DFT results

formula; symmetry; system; functional; remark; principal ³³S hyperfine value (smallest in size) [MHz]; principal ³³S hyperfine value (middle in size) [MHz]; principal ³³S hyperfine value (largest in size) [MHz]
β-gallia; C2/m; C–S defect pair (C(O)–S(O)), charge +1, spin 1/2, on the O site with 3 Ga at a mean 1.91 Å and the O site with 3 Ga at a mean 1.91 Å, about C1 symmetry, nucleus: S with 1 C at 1.75 Å and 2 Ga at 2.23 to 2.35 Å, part of the defect, 1.75 Å from the atom with the most spin; HSE06; "this charge is never the stable one; the isotropic part lacks core polarization"; -11.3; -13.9; 21.0